{"formula": "AlIn", "sg": "R-3m", "xc": "PET-OMat-S (machine-learned potential)", "remark": "doubtful: it relaxed to a cell whose proportions differ from the given one's by over 8%", "Debye temperature from elastic wave velocities [K]": 135.8}
{"formula": "ScN", "sg": "P63/mmc", "case": "started as NiAs type", "xc": "PET-OMAD-S (machine-learned potential)", "Debye temperature from elastic wave velocities [K]": 811.0, "experiment": "ScN (Fm-3m): Debye temperature = 721 K"}
{"formula": "BeNi", "sg": "Pm-3m", "xc": "DFT (PBE)", "Debye temperature from elastic wave velocities [K]": 610.8}
{"formula": "InN2Y", "sg": "P4/nmm", "xc": "DFT (PBE)", "Debye temperature from elastic wave velocities [K]": 517.7}
{"formula": "AlGaInP3", "sg": "Imm2", "case": "with the lattice vectors of InGaAlAs3", "xc": "DFT (PBE)", "Debye temperature from elastic wave velocities [K]": 370.9}
{"formula": "CoMg3O4", "sg": "Pm", "xc": "MACE-MPA-0 (machine-learned potential)", "Debye temperature from elastic wave velocities [K]": 550.6}
{"formula": "CoFeNi2", "sg": "Pmmm", "xc": "MEAM (force field)", "remark": "not the ground state", "Debye temperature from elastic wave velocities [K]": 474.1}
{"formula": "AlN", "sg": "P63/mmc", "case": "started as NiAs type", "xc": "MEAM (force field)", "Debye temperature from elastic wave velocities [K]": 985.8, "experiment": "AlN (P63mc): Debye temperature = 1150 K (298 K)"}